First-principles data

gaseous Lu(OH)3⁻, doublet, anion of: trihydroxolutetium by ωB97X-D3(BJ) -> center-to-ligand Lu-O separation 2.042 angstrom, O–Lu–O interatomic angle 111 °
beta-Si3N4 (space group P6_3/m), substitutional titanium on the silicon site, growth conditions chosen to minimise the dopant's formation energy, chemical potentials of -2.87 eV (Ti) and -1.6 eV (Si) referenced to the elements by r2SCAN with HSE06 band edges (remark: an unsure finite-size correction; not checked against measurements) -> energy of formation for net charge -3 with the electron chemical potential at the VBM 16.74 eV, energy of formation for net charge -4 with the electron chemical potential at the VBM 22.64 eV
the reaction SiCl2* → SiCl* + Cl* on Ni/Si-terminated NiSi(111) precovered with 3.5 Cl per nm², 1.16 nm² cell by RPBE//rev-vdW-DF2 (remark: the saddle has no imaginary mode on a rigid slab; the surface itself rearranges; the layer rearranges into a higher form than its reference, and a lower one may exist) -> activation energy (E_a) relative to the adsorbed reactant state 0.46 eV, reverse activation barrier from the separately adsorbed products 1.04 eV, change in transition-state energy from the clean surface, with both energies relative to the gas 0.80 eV
NiSi2 (space group Fm-3m), Al on Ni's site by PBEsol + defect scattering theory (remark: not checked against measurements; the real crystal may never be dilute in its defects) -> residual resistivity increase per at.% of defects, dilute limit 8.85 μΩ cm per at.%
neutral hydrolysis of the Ge–H bond of SiGe in aqueous media (cluster model: GeH(SiH3)(OH)–H), pure water, 3 explicit water molecules added, direct reaction, no adduct formed by PBE0-D3(BJ)/SMD//B3LYP-D4 (remark: this method missed its lab check; the change with temperature is unreliable; ωB97M-V's barriers for Ge and SiGe are far above those from measured etch rates) -> log10 of the Eyring rate constant per bond (s⁻¹) in pure water at 80 °C -10.4, log10 of the Eyring rate constant per bond (s⁻¹) in pure water at 160 °C -7.6
Sn at the Σ5 (310)[001] symmetric tilt grain boundary in fcc Rh, one solute atom per 0.91 nm² by DFT (r2SCAN) (remark: not checked against measurements) -> segregation energy to the free surface, referenced to a substitutional solute in bulk Rh, most favourable site on either fracture surface (negative favours segregation) -1.84 eV
α-cristobalite SiO2(101) surface with a single-silanol density of 4.9 nm⁻², reaction O-GaMe2* → O-Ga(CH2)* + CH4 (hydrogen transfer between ligands; following O-H* + GaMe3 → O-GaMe2* + CH4; the grafted Ga is bonded to one O and one OH of the surface), 1.63 nm² surface cell by ωB97M-V//r2SCAN+rVV10 with a CCSD(T) cluster correction (remark: not checked against measurements; a lower path may exist) -> activation energy E_a 4.00 eV
non-crystalline HfAl2O5, reaction Al-O + H2O → Al-OH + H-O of one molecule with one Al-O bond, one representative site: d(Al–O) = 1.77 Å, attacked Al neighbors 4 O, leaving O neighbors 2 Al + 1 Hf, ∠Al–O–X = 113°, 142° from this bond by r2SCAN+rVV10 (remark: barely checked against measurements; a learned potential made the glass; other bonds change too; probably about 0.2 eV too low, to judge by coupled cluster on molecules; the search is unsure in glasses with a metal; the attacked bond doesn't fully break; a higher saddle may lie on the way) -> reaction barrier measured from the free molecule and the empty glass 1.18 eV
RhSi (space group Pnma), substitutional phosphorus on the rhodium site by DFT (r2SCAN) -> relaxation volume in a 192-site supercell 5.6 Å3, minimum interatomic distance between the defect atom and Si 2.27 angstrom, displacement of the P defect atom from its site center 0.48 angstrom, Bader charge of the P defect atom -1.19 e
InGaZnO4 quenched into the amorphous state at 3 K ps⁻¹, In atom (bonded to 6 O at 2.14 to 2.34 Å), defect-free quenched configuration #2 by DFT (r2SCAN) (remark: such values missed their lab check, which had only other elements; a learned potential made the glass) -> ¹¹⁵In quadrupolar coupling constant C_Q 197 MHz, asymmetry η_Q of the quadrupole coupling tensor 0.40
wurtzite Al0.67Sc0.33N with Y on 16.7% of the cation sites, (0001) film at +1% biaxial strain, one quasi-random Al24Sc16Y8N48 cell, single domain by DFT (r2SCAN) (remark: not checked against measurements) -> 33 component of the piezoelectric stress tensor e 3.12 C/m², 31 component of the piezoelectric stress tensor e -0.77 C/m², 15 component of the piezoelectric stress tensor e -0.17 C/m², effective piezoelectric stress coefficient e31,f of a clamped film -3.22 C/m²
alpha-Al2O3 (space group R-3c), substitutional magnesium on the aluminum site adjacent to the hydrogen interstitial, charge +1, spin 1/2, about C1 symmetry, nucleus: O with 3 Al at 1.80 to 1.84 Å, 2.67 Å from the atom with the most spin by hybrid DFT (HSE06) (remark: this charge is never the stable one) -> ¹⁷O principal hyperfine coupling constant (smallest in magnitude) -0.22 MHz, principal component of A(¹⁷O) with the second-largest magnitude -0.29 MHz, principal component of A(¹⁷O) with the largest absolute value -16.0 MHz, core correction A_1c to the ¹⁷O Fermi-contact hyperfine coupling 4.05 MHz